Calculated properties

MoIrB (P-62m) by PBE -> E_form -0.21 eV atom⁻¹